Simulation summary

We ran PBEsol on rescaled r²SCAN geometries on H trapped at a vacancy in Ir [Fm-3m] (vacancies in equilibrium, under 1 bar of H2, if no compound forms) (remark: not checked against measurements) and found that its log₁₀ ceq (dissolved H atoms per host atom, T = 100 °C) is -25.8, its log₁₀ ceq (dissolved H atoms per host atom, T = 400 °C) is -15.4 and its log₁₀ ceq (dissolved H atoms per host atom, T = 800 °C) is -10.6.

We ran DFT-r2SCAN on hydrogen at an interstitial site in Al₃Ni₂ [#164] (under 1 bar of H2, if no compound forms) (remark: not checked against measurements) and found that its log₁₀ ceq (dissolved H atoms per host atom, T = 100 °C) is -8.5, its log₁₀ ceq (dissolved H atoms per host atom, T = 400 °C) is -6.2 and its log₁₀ ceq (dissolved H atoms per host atom, T = 800 °C) is -5.1.

When interstitial H in AuAl2 [Fm-3m] (under 1 bar of H2, if no compound forms) is calculated with PBEsol on rescaled r²SCAN geometries (remark: not checked against measurements), the log₁₀ ceq (dissolved H atoms per host atom, T = 100 °C) is -14.9, the log₁₀ ceq (dissolved H atoms per host atom, T = 400 °C) is -9.3 and the log₁₀ ceq (dissolved H atoms per host atom, T = 800 °C) is -6.6.

We ran DFT-r2SCAN on hydrogen at an interstitial site in TiN [#225] (under 1 bar of H2, if no compound forms) (remark: not checked against measurements) and found that its log₁₀ ceq (dissolved H atoms per host atom, T = 100 °C) is -37.1, its log₁₀ ceq (dissolved H atoms per host atom, T = 400 °C) is -22.2 and its log₁₀ ceq (dissolved H atoms per host atom, T = 800 °C) is -15.2.

When hydrogen at an interstitial site in Al₂Pt [#225] (under 1 bar of H2, if no compound forms) is calculated with PBEsol on rescaled r²SCAN geometries (remark: not checked against measurements), the log₁₀ ceq (dissolved H atoms per host atom, T = 100 °C) is -9.0, the log₁₀ ceq (dissolved H atoms per host atom, T = 400 °C) is -6.2 and the log₁₀ ceq (dissolved H atoms per host atom, T = 800 °C) is -4.8.

When hydrogen at an interstitial site in Cu [#225] (under 1 bar of H2, if no compound forms) is calculated with DFT-r2SCAN, the log₁₀ ceq (dissolved H atoms per host atom, T = 100 °C) is -8.9, the log₁₀ ceq (dissolved H atoms per host atom, T = 400 °C) is -6.4 and the log₁₀ ceq (dissolved H atoms per host atom, T = 800 °C) is -5.2.

We ran r²SCAN+rVV10 on rescaled r²SCAN geometries on hydrogen at an interstitial site in WN [#221] (under 1 bar of H2, if no compound forms) (remark: not checked against measurements) and found that its log₁₀ ceq (dissolved H atoms per host atom, T = 100 °C) is -4.6, its log₁₀ ceq (dissolved H atoms per host atom, T = 400 °C) is -4.3 and its log₁₀ ceq (dissolved H atoms per host atom, T = 800 °C) is -4.2.

When hydrogen at an interstitial site in TaC [#225] (under 1 bar of H2, if no compound forms) is calculated with DFT-r2SCAN (remark: not checked against measurements), the log₁₀ ceq (dissolved H atoms per host atom, T = 100 °C) is -33.5, the log₁₀ ceq (dissolved H atoms per host atom, T = 400 °C) is -19.9 and the log₁₀ ceq (dissolved H atoms per host atom, T = 800 °C) is -13.7.

When interstitial H in TiAl3 [I4/mmm] (under 1 bar of H2, if no compound forms) is calculated with r²SCAN+rVV10 on rescaled r²SCAN geometries (remark: not checked against measurements), the log₁₀ ceq (dissolved H atoms per host atom, T = 100 °C) is -4.9, the log₁₀ ceq (dissolved H atoms per host atom, T = 400 °C) is -4.3 and the log₁₀ ceq (dissolved H atoms per host atom, T = 800 °C) is -3.9.

When hydrogen at an interstitial site in ZrB₂ [#191] (under 1 bar of H2, if no compound forms) is calculated with r²SCAN+rVV10 on rescaled r²SCAN geometries (remark: not checked against measurements), the log₁₀ ceq (dissolved H atoms per host atom, T = 100 °C) is -23.4, the log₁₀ ceq (dissolved H atoms per host atom, T = 400 °C) is -14.6 and the log₁₀ ceq (dissolved H atoms per host atom, T = 800 °C) is -10.5.

When hydrogen at an interstitial site in Mo₃Si [#223] (under 1 bar of H2, if no compound forms) is calculated with r²SCAN+rVV10 on rescaled r²SCAN geometries (remark: not checked against measurements), the log₁₀ ceq (dissolved H atoms per host atom, T = 100 °C) is -18.3, the log₁₀ ceq (dissolved H atoms per host atom, T = 400 °C) is -11.6 and the log₁₀ ceq (dissolved H atoms per host atom, T = 800 °C) is -8.4.

When hydrogen at an interstitial site in Ti [#194] (under 1 bar of H2, if no compound forms) is calculated with r²SCAN+rVV10 on rescaled r²SCAN geometries (remark: beyond the dilute limit, so only a formal value), the log₁₀ ceq (dissolved H atoms per host atom, T = 100 °C) is 4.3, the log₁₀ ceq (dissolved H atoms per host atom, T = 400 °C) is 0.9 and the log₁₀ ceq (dissolved H atoms per host atom, T = 800 °C) is -0.6.

We ran DFT-r2SCAN on H bound to a monovacancy in Ta [#229] (vacancies in equilibrium, under 1 bar of H2, if no compound forms) (remark: not checked against measurements) and found that its log₁₀ ceq (dissolved H atoms per host atom, T = 100 °C) is -33.1, its log₁₀ ceq (dissolved H atoms per host atom, T = 400 °C) is -19.4 and its log₁₀ ceq (dissolved H atoms per host atom, T = 800 °C) is -13.0.

We ran r²SCAN+rVV10 on rescaled r²SCAN geometries on H bound to a monovacancy in W [#229] (vacancies in equilibrium, under 1 bar of H2, if no compound forms) (remark: not checked against measurements; it has a very soft mode at the vacancy, so its vibrations are rough) and found that its log₁₀ ceq (dissolved H atoms per host atom, T = 100 °C) is -46.3, its log₁₀ ceq (dissolved H atoms per host atom, T = 400 °C) is -26.5 and its log₁₀ ceq (dissolved H atoms per host atom, T = 800 °C) is -17.3.

We ran PBEsol on rescaled RPBE geometries on H bound to a monovacancy in Ni [#225] (ferromagnetic, vacancies in equilibrium, under 1 bar of H2, if no compound forms) (remark: not checked against measurements) and found that its log₁₀ ceq (dissolved H atoms per host atom, T = 100 °C) is -18.5, its log₁₀ ceq (dissolved H atoms per host atom, T = 400 °C) is -11.3 and its log₁₀ ceq (dissolved H atoms per host atom, T = 800 °C) is -7.9.

When hydrogen at an interstitial site in Ta₂C [#164] (under 1 bar of H2, if no compound forms) is calculated with RPBE on rescaled r²SCAN geometries (remark: not checked against measurements), the log₁₀ ceq (dissolved H atoms per host atom, T = 100 °C) is -3.0, the log₁₀ ceq (dissolved H atoms per host atom, T = 400 °C) is -3.2 and the log₁₀ ceq (dissolved H atoms per host atom, T = 800 °C) is -3.3.